{"compound": "Mg2Te2O7", "space_group": "Cm, #8", "system": "absolute temperature 600 K", "method": "r²SCAN", "κ_L along a [W/(m K)]": 2.6, "κ_L,b [W/(m K)]": 1.9, "c-axis lattice thermal conductivity [W/(m K)]": 1.8}
{"compound": "double perovskite Ca2InOsO6", "system": "absolute temperature 600 K", "method": "r²SCAN", "κ_ph [W/(m K)]": 2.9, "isotopically pure lattice thermal conductivity [W/(m K)]": 2.9, "phonon thermal conductivity κ_ph in grains of size 100 nm [W/(m K)]": 2.5, "lattice heat diffusivity [mm²/s]": 0.92, "heat capacity at constant volume (C_v) [MJ/(m³ K)]": 3.17, "heat-capacity-weighted anharmonic linewidth (% of frequency)": 5.3}
{"compound": "AuS", "space_group": "C2/m, #12", "system": "absolute temperature 600 K", "method": "r2SCAN+rVV10", "κ_L along a [W/(m K)]": 1.2, "κ_L,b [W/(m K)]": 12, "c-axis lattice thermal conductivity [W/(m K)]": 4.6}
{"compound": "Gd6BiO12", "space_group": "R-3, #148", "system": "absolute temperature 300 K", "method": "r²SCAN", "remark": "metallic, and in good metals electrons carry most of the heat; the lattice part leaves out scattering by electrons, so may be too high", "κ_L along a [W/(m K)]": 5.3, "κ_L,b [W/(m K)]": 5.3, "c-axis lattice thermal conductivity [W/(m K)]": 6.0}
{"compound": "InGeF7", "space_group": "P2_1, #4", "system": "absolute temperature 300 K", "method": "r²SCAN", "κ_L along a [W/(m K)]": 1.8, "κ_L,b [W/(m K)]": 2.9, "c-axis lattice thermal conductivity [W/(m K)]": 1.5}
{"compound": "ErCoO3 perovskite", "system": "absolute temperature 600 K", "method": "r2SCAN+U", "κ_ph [W/(m K)]": 5.1, "isotopically pure lattice thermal conductivity [W/(m K)]": 5.1, "phonon thermal conductivity κ_ph in grains of size 100 nm [W/(m K)]": 3.8, "lattice heat diffusivity [mm²/s]": 1.3, "heat capacity at constant volume (C_v) [MJ/(m³ K)]": 3.80, "heat-capacity-weighted anharmonic linewidth (% of frequency)": 2.8}
{"compound": "LiAl(PO4)(OH)", "space_group": "P-1", "system": "at 300 K", "method": "r²SCAN", "κ_L along a [W/(m K)]": 9.5, "κ_L,b [W/(m K)]": 12, "c-axis lattice thermal conductivity [W/(m K)]": 8.6}
{"compound": "Cs2LiMnO4", "space_group": "Cmc21", "system": "at 300 K", "method": "r2SCAN+U", "κ_ph [W/(m K)]": 1.1, "isotopically pure lattice thermal conductivity [W/(m K)]": 1.1, "phonon thermal conductivity κ_ph in grains of size 100 nm [W/(m K)]": 0.91, "lattice heat diffusivity [mm²/s]": 0.59, "heat capacity at constant volume (C_v) [MJ/(m³ K)]": 1.79, "heat-capacity-weighted anharmonic linewidth (% of frequency)": 4.2}